Computed values

compound  system  theory  remark  initial-state O 1s binding-energy shift (relative to its element's mean in the defect-free film) [eV]  initial-state O 1s binding-energy shift (relative to the same atom without the defect) [eV]
amorphous InGaZnO4 of low density (5.53 g/cm³)  O atom (neighbours Ga at 1.78 Å (which has 4 O), In at 1.98 Å (4 O); 3.89 Å from the defect) at an O vacancy (charge +2; the missing O was bonded to 3 In and 1 Zn; nearest metals In at 2.2 Å, In at 2.4 Å, In at 2.8 Å, In at 3.3 Å and Zn at 3.5 Å)  r²SCAN  not checked against measurements; a learned potential made the glass; includes a lasting rearrangement of the glass; without the cell's charged background, about 0.2 eV higher per unit of positive charge; with the core hole its sign may differ  -0.67  -0.65